Within a collision-limit estimate on ωB97M(2)//PBE0-D3(BJ) with Lindemann falloff, the gas-phase reaction SiH3N(C(CH3)(NCH(CH3)2))(CH(CH3)2) → SiH3N(C(CH3)(NCHCH3))(CH(CH3)2) + CH3 (remark: not checked against measurements) is found to have a log10 of the upper limit to the rate constant in s⁻¹ at 300 °C in 100 Pa of N2 of -10.4.